Simulation summary

According to PET-MAD-S 1.6 (machine-learned potential), Nb₂WCN₂ (P6̄m2) has a formation energy per atom of -0.75 eV per atom.
At the mBEEF level, Zr3Si2Ge (C2/c) (remark: doubtful: it includes the strain energy of another functional's geometry) shows a formation energy per atom of -0.89 eV per atom.
At the HSE level, MnP-type zirconium monotelluride shows a formation energy per atom of -1.05 eV per atom.
According to PET-MAD-S 1.6 (machine-learned potential), LaAuCuPt (Cmc2₁) has a formation energy per atom of -0.68 eV per atom.
At the SevenNet-l3i5 (machine-learned potential) level, Ga₃AlPSb₃ (P3m1) shows a formation energy per atom of -0.20 eV per atom.
At the DFT-LDA level, InAl₃Sb₃As (P1) (remark: doubtful: it includes the strain energy of another functional's geometry) shows a formation energy per atom of -0.21 eV per atom.
According to vdW-DF-cx, Ta₃Nb₄N₇ (I4/mmm) (remark: doubtful: it includes the strain energy of another functional's geometry) has a formation energy per atom of -1.20 eV per atom.
At the r²SCAN level, MgHgZn₄Te₆ (Cm) shows a formation energy per atom of -0.57 eV per atom.
At the DFT-LDA level, Nb₂PdPtGe₂ (Pmc2₁) shows a formation energy per atom of -0.58 eV per atom.
According to MACE-MPA-0 (machine-learned potential), Sn₂SSe₂Te (Imm2) has a formation energy per atom of -0.30 eV per atom.
At the GGA-PBEsol level, Fe₃Co₂Si₃ (Cmmm) shows a formation energy per atom of -0.51 eV per atom.
According to MACE-MPA-0 (machine-learned potential), Hf3TiNi4Si4 (P-43m) has a formation energy per atom of -0.76 eV per atom.